Computed values

| Crystal | Symmetry | Case | Functional | Remark | Result |
|---|---|---|---|---|---|
| reactant complex of the gas-phase ligand exchange Ru(MeCp)2 + AlCl3 → Ru(MeCp)Cl + Al(MeCp)Cl2 | - | singlet state | PBE0-D3(BJ)//ωB97X-D3(BJ) | not checked against measurements | ΔH(298 K) relative to separated reactants -73.7 kJ/mol |
| bulk solid phase of CdF2 | Fm-3m | etch reaction CdF2(s) + CH3OH(g) → CdF(OCH3)(g) + HF(g) | HSE06-D3(BJ)//r²SCAN+rVV10 | only r2SCAN+rVV10 has a lab check's verdict | net reaction energy per atom removed 3.34 eV |
| monoclinic HfO2 | P21/c, #14 | substitutional Sn on the Hf site complexed with substitutional Ti on the Hf site (Sn_{Hf}–Ti_{Hf}), charge +1, spin 1/2, about C1 symmetry, nucleus: O with 3 Hf at 2.03 to 2.15 Å, 2.72 Å from the atom with the most spin | HSE06 | - | isotropic hyperfine parameter a for ¹⁷O -6.88 MHz; ¹⁷O anisotropic HFCC A_aniso (A∥ = A_iso + 2A_aniso) -6.90 MHz; ¹⁷O CQ 0.81 MHz; quadrupole asymmetry parameter 0.62; spin density integrated over the atom's Voronoi cell 0.038 electrons; PAW-sphere s spin population of the atom 0.001 electrons |
| wurtzite AlN | P63mc | Ga on Al's site next to S on N's site, charge -1 | r2SCAN | - | ⟨q_Bader⟩ over 3 N atoms at 2.4 Å from the defect centre -2.25 e; ⟨q_Bader⟩ over 3 Al atoms at 2.9 Å from the defect centre 2.39 e; Bader charge of one Al atom 3.0 Å from the defect center 2.41 e; Bader charge of one N atom 3.1 Å from the defect center -2.41 e; ⟨q_Bader⟩ over 2 Al atoms at 3.2 Å from the defect centre 2.41 e; ⟨q_Bader⟩ over 4 Al atoms at 3.4 Å from the defect centre 2.41 e |
| gaseous InH2Me | - | name: dihydrido(methyl)indium | binary-encounter-Bethe (BEB) theory on G0W0 levels//ωB97X-D3(BJ) | not checked against measurements | peak position of the electron-impact ionization cross section 71 eV |
| the reaction 1/2 [Cu(Me-amd)]2(g) → Cu(s) + CH3NCCH2(g) + HCN(g) + 3/2 H2(g) | - | Me-amd: N,N'-dimethylacetamidinate | RPBE//rev-vdW-DF2 | this method missed its lab check, putting depositions too far uphill | ΔE_elec of reaction 2.56 eV; free energy of reaction, ΔGr, at 200 °C and a partial pressure of 1 bar for each gas -0.11 eV; free energy of reaction, ΔGr, at 300 °C and a partial pressure of 1 bar for each gas -0.56 eV; free energy of reaction, ΔGr, at 400 °C and a partial pressure of 1 bar for each gas -1.02 eV |
| amorphous In-Ga-Zn-O (In:Ga:Zn = 2:1:2) | - | O atom (bonded to 1 In and 3 Zn; 3.32 Å from the defect) at interstitial H (charge +1; as a hydroxyl; nearest metals Zn at 2.4 Å, In at 2.7 Å, In at 2.7 Å, In at 2.8 Å and Zn at 2.9 Å) | r2SCAN | not checked against measurements; a learned potential made the glass; without the cell's charged background, about 0.2 eV higher per unit of positive charge; with the core hole its sign may differ | O 1s binding energy shift without final-state effects, relative to the O average in the defect-free film 0.47 eV; initial-state O 1s core-level shift (CLS) from the same atom's binding energy in the pristine structure -0.01 eV |
| amorphous gallium zinc oxide with an atomic Ga:Zn ratio of 5:1 | - | Zn atom (neighbours O at 1.96, 1.98, 2.01 and 2.03 Å; nearest metal Zn at 3.06 Å; 2.44 Å from the defect) at interstitial H (charge 0; as unbonded H; nearest metals Zn at 2.4 Å, Ga at 2.6 Å, Ga at 2.7 Å, Ga at 2.7 Å and Ga at 2.8 Å) | HSE06 on r²SCAN geometries | a learned potential made the glass; the isotropic part lacks core polarization; this form is never the stable one in HSE06 | isotropic HFCC of ⁶⁷Zn -10.7 MHz; principal ⁶⁷Zn HFCC (smallest in magnitude) -10.2 MHz; principal value of A(⁶⁷Zn) with the second-largest magnitude -10.8 MHz; principal value of A(⁶⁷Zn) with the largest magnitude -11.1 MHz |
| 3C-SiC | F-43m | W on Si's site, 3C polytype, charge +1, spin 1/2, about D2d symmetry, nucleus: C with 4 Si at 1.87 to 1.89 Å, 4.77 Å from the atom with the most spin, mean of 8 alike | HSE06 | - | ¹³C Fermi contact term a 3.53 MHz; b(¹³C) (where A∥ = a + 2b) 0.40 MHz; spin density integrated over the atom's Voronoi cell 0.003 electrons; site-projected net spin of p character (PAW sphere) 0.001 electrons |
| Sn diffusion in bulk hcp Ru | - | - | RPBE | the same calculation in r2SCAN missed its lab check | relative energy of substitutional Sn, referenced to the most stable Sn state there 0.00 eV; energy difference between the substitutional Sn–vacancy pair on Ru sites and the most stable state of Sn there 2.10 eV |
| amorphous Ga-Zn oxide (Ga:Zn = 1:1) | - | O atom (bonded to 1 Ga and 3 Zn at 1.85 to 2.29 Å), defect-free, quenched sample 5 | HSE06 on r²SCAN geometries | such values missed their lab check; a learned potential made the glass | nuclear quadrupole coupling constant C_Q of ¹⁷O -3.52 MHz |
| SiO2(101) (α-cristobalite, single SiOH: 4.9 nm⁻²) | - | C atom (in C10H10O3Y; bonded to H, 2 C and Y; C-C 1.41 to 1.42 Å, C-Y 2.61 Å; one of 7 alike) of the adsorbed product of the step O-Y(C5H5)2* + O3 → O-Y(C5H5)(C5H5O3)* (earlier: YCp3 binds at O-H and loses Cp as CpH), adsorbed at an areal density of 0.61/nm² | r²SCAN ΔSCF on r²SCAN+rVV10 geometries | not checked against measurements; the product may have lower forms | core-level C 1s binding-energy shift (relative to C bonded to H, 2 C and Y in gaseous YCp3) -0.14 eV; initial-state part of the C 1s shift (relative to C bonded to H, 2 C and Y in gaseous YCp3) 0.37 eV; final-state (screening) part of the C 1s shift (relative to C bonded to H, 2 C and Y in gaseous YCp3) -0.51 eV |
| amorphous indium gallium oxide with an atomic In:Ga ratio of 3:1 | - | O atom (bonded to 2 In and 2 Ga; 2.84 Å from the defect) at interstitial H (charge -1; as H on metal; nearest metals Ga at 1.6 Å, In at 2.3 Å, In at 3.0 Å, Ga at 3.4 Å and In at 3.5 Å) | r2SCAN | not checked against measurements; a learned potential made the glass; usually not the lowest form at this charge; includes a lasting rearrangement of the glass; without the cell's charged background, about 0.2 eV higher per unit of positive charge; with the core hole its sign may differ | O 1s binding energy shift without final-state effects, relative to the O average in the defect-free film 0.35 eV; initial-state O 1s core-level shift (CLS) from the same atom's binding energy in the pristine structure 0.10 eV |
| clean Rh(111) surface | - | band of the skeletal bend at CH bonded to two C and Rh (the 2nd highest in wavenumber of 3 such; 2 modes per cell) at the reacting site before the step C5H5* + H* → CpH (earlier: CpH dissociates at a bond to H), 1.0 nm² surface cell | r²SCAN+rVV10 | such values missed their lab check in r2SCAN+rVV10 | harmonic wavenumber of the lowest mode in the band 591 cm⁻¹; harmonic wavenumber of the highest mode in the band 615 cm⁻¹ |
| β-Si3N4(0001) surface with 6.0 NH2 groups and 6.0 NH groups per nm² | - | etch step (*N)2SiF2 + CHF3(g) → (*N)SiF3 + *N(CHF2) (CHF3 breaking the Si-N back bond; once the site has reacted with 1 HF; the site also has a dative bond to *NH2), cell area 1.50 nm² | r²SCAN+rVV10 | - | zero-point vibrational energy (ZPVE) correction to the barrier height from the adsorbed state -0.05 eV; ZPE correction to the transition-state energy relative to the separated reactants -0.03 eV; ΔZPE_ads (before reaction) 0.02 eV; zero-point vibrational energy (ZPVE) contribution to the reaction energy from isolated reactants to product 0.06 eV |
| a 6-layer stack of MoS2 in AbA CaC BcB CaC AbA BcB stacking | - | sites lettered from the bottom, anions in capitals | optB86b-vdW | not checked against measurements | valence band edge Ev relative to the vacuum above the top surface -5.587 eV; EC − E_vac,top -4.653 eV |
| amorphous indium zinc oxide with an atomic In:Zn ratio of 1:1 | - | O atom (bonded to 2 In and 2 Zn at 2.05 to 2.19 Å), non-defective cell, melt-quench realization 7 | HSE06 on r²SCAN geometries | such values missed their lab check; a learned potential made the glass | nuclear quadrupole coupling constant C_Q of ¹⁷O -1.20 MHz |
| initially bare InP(110) surface at HCl coverage of 6.1 nm⁻² | - | 1.47 nm² supercell | r²SCAN+rVV10 | a rebuilt layer, which a real surface needn't reach; from a provisional projection | average ICOHP of the intact In–P back bonds before surface modification (lifted surface In bonded to 3 added Cl) -5.07 eV; bond-averaged ICOHP after modification between a lifted surface In bound to 3 added Cl and the P neighbours to which it is still back-bonded -4.08 eV |
| beta-Ga2O3 | C2/m, #12 | substitutional K on the Ga site (K_{Ga}), on Ga bonded to 6 O at 2.00 Å on average, magnetization 1 μB per cell at charge +1 and 0 μB per cell at charge 0 | r²SCAN + one-dimensional multiphonon theory with HSE06 coupling | the same atoms are lower as another defect; other routes probably dominate; such values missed their lab check badly, and real capture can be far faster | electron-capture cross section of the +1 charge state at 300 K, direct multiphonon process 8e-21 cm² |
| amorphous gallium zinc oxide with an atomic Ga:Zn ratio of 1:5 | - | O atom (bonded to 4 Zn; 3.19 Å from the defect) at interstitial H (charge +1; as a hydroxyl; nearest metals Zn at 2.3 Å, Zn at 2.3 Å, Zn at 2.5 Å, Zn at 2.6 Å and Zn at 2.6 Å) | LAK on r²SCAN geometries | such values missed their lab check; a learned potential made the glass | nuclear quadrupole coupling constant C_Q of ¹⁷O 2.76 MHz |
| the aqueous equilibrium [Au(C2H9N2)(OH)]⁺ ⇌ [Au(C2H8N2)(OH)] + H⁺ | - | ligand, in any protonation state: ethylenediamine | ωB97M-V/SMD//B3LYP-D4 with 12 explicit outer waters | this method missed its lab check; the method's mean absolute error on like measurements is 1.6 log units | acidity constant pK_a at 25 °C 9.7; standard Gibbs energy of reaction (ΔrG°) at 25 °C 55.5 kJ/mol |
| fluorinated wurtzite ZnO(10-10) with 11.9 F/nm² | - | ligand transfer F* + SiCl(CH3)3 → Cl* + SiF(CH3)3, which hands Cl to a top Zn atom (originally bonded to 4 F and 1 O), 1.34 nm² supercell | HSE06-D3(BJ)//r²SCAN+rVV10 | not checked against measurements; the surface is metastable, as it has a lower form | lowest bound-state energy found, referenced to the separated reactants -1.76 eV; reaction energy from the most strongly bound state found to the separated products 0.81 eV |
| additional N atom in a-Mo2C | - | single cell, highest saddle along the lowest-barrier percolating path, neighbours Mo at 1.95, 1.96, 2.03, 2.17 Å, no ZPE | RPBE on rescaled r²SCAN geometries | not checked against measurements; for H in metallic glasses such barriers are mostly above the measured ones; a learned potential made the glass | Ea for permeation from N2(g) per atom 1.39 eV; diffusion activation energy ED 2.01 eV |
| monoclinic ZrO2 | P21/c, #14 | substitutional F on the O site (F_{O}), 3-fold O site, q = +1, 1e20 cm⁻³ defects, no phonon-carrier scattering, a < b < c setting | HSE06 (partly with r²SCAN force constants) + T-matrix and Boltzmann transport | the same calculation in r2SCAN missed its lab check on dopants that give free carriers; the defect's scattering is probably a little low; the host's anharmonic force constants fit less well than usual | b-axis lattice thermal conductivity κ_lat at 300 K 11.3 W m⁻¹ K⁻¹ |
| α-AlF3(01-12) with one added AlF3 unit | - | ligand transfer F* + BCl3 → Cl* + BFCl2, which hands Cl to the added Al atom (originally bonded to 5 F; already with 1 Cl in place of as many F), 1.92 nm² cell | RPBE//r²SCAN+rVV10 | r2SCAN+rVV10 missed its lab check on barriers; a higher saddle may lie on the way; the barrier may be largely the molecule's release from another site; the saddle may be that of another motion | intrinsic barrier from the adsorbed state 1.22 eV; apparent activation barrier relative to the separated reactants 1.38 eV; ETS − E_products(ads) 1.07 eV; maximum energy climb along the path through desorption, from any state to a later one 1.38 eV |
| binding of H2PO4⁻ to [Mn(H2PO4)(H2O)5]⁺ in water to form [Mn(H2PO4)2(H2O)4] and H2O | - | ligand, in any protonation state: phosphate | LC-ωPBE-D3(BJ)/SMD//B3LYP-D4 with no outer waters | the same calculation in ωB97M-V/SMD missed its lab check; the method's mean absolute error on like measurements is 10.4 log units | log stability constant (log₁₀ K) at 25 °C 7.1 |
| Be-doped AlSb (F-43m, 2.7×10²⁰ cm⁻³, 1.56% of Al sites substituted) | - | periodically arranged neutral impurities, cell dimensions from r2SCAN+rVV10 for the undoped crystal, no spin-orbit interaction | r2SCAN | not checked against measurements | change in VBM energy due to doping, with the host atom cores as reference 0.042 eV; unfolded weight at the valence band edge Ev 98 %; VBM weight on Be 0.4 %; shift of the conduction band minimum on doping, referenced to the host atomic cores 0.027 eV; conduction-band-edge spectral weight after doping 100 %; Be-projected weight of the conduction-band edge 0.2 % |
| x = 1.5 composition of a-SiOₓ modeled by Si44O66 | - | one HF molecule, at one cell's bottleneck, in a ring of 7 Si and 5 O atoms, centred 2.16 Å from the nearest atom of the undisturbed glass, closest contact H to O 1.61 Å | rev-vdW-DF2 on r²SCAN+rVV10 geometries | not checked against measurements; the glass is a bond-switching model | overall permeation barrier along the optimal minimum-energy path (MEP) through the glass, referenced to the isolated gas species 0.14 eV; Ea for diffusion (highest transition state on the easiest route through the glass vs. the most stable site) 0.66 eV |
| a 3-layer stack of α-In2Se3 (fourfold side down) in AbBcA BaAcB AbBcA stacking | - | sites lettered from the bottom, anions in capitals | rev-vdW-DF2 | not checked against measurements; rough, as the gap is nearly or fully closed; sensitive to the choice of valence shells | binding energy per pair of adjacent layers 17.51 meV/Å² |
| polar orthorhombic (Pca21) ZrO2 with N on 3.12% of the anion sites and F on 3.12% of the anion sites | - | stress-free, Zr32O60N2F2 cell, uniform polarization reversal with the polar and spacer layers swapping roles | PBEsol | not checked against measurements | ferroelectric switching barrier 66.2 meV per formula unit; energy of the polarization-reversed state with respect to the starting state, for a fixed dopant arrangement 50.4 meV per formula unit; Ps along c (ΔP/2) 52.0 μC cm⁻² |
| In2O3 (Ia-3) with Pb on 3.12% of the In sites (9.5×10²⁰ cm⁻³) | - | periodic array of neutral dopants, site beside 6 O, at the undoped r2SCAN lattice, site symmetry 2, no spin-orbit coupling | LAK on r²SCAN geometries | not checked against measurements; another form is close in energy, and other methods may prefer it; its carriers are neither clearly free nor bound | change in VBM energy due to doping, with the host atom cores as reference -0.027 eV; unfolded weight at the valence band edge Ev 99 %; VBM weight on Pb 0.1 %; exchange splitting of the valence band maximum (minority minus majority spin) 0.010 eV |
| reaction Mo((CH3)3CN)2Cl2* → Mo(CH3C(CH2)(CH3)N)((CH3)3CN)Cl2* + H* on Mo(110) precovered with 2.3 (CH3)3CN per nm² | - | supercell area of 1.75 nm² | r²SCAN+rVV10//rev-vdW-DF2 | the same calculation in rev-vdW-DF2 missed its lab check on clean surfaces' barriers; it may split as it lands | activation barrier relative to the adsorbed reactant 0.79 eV |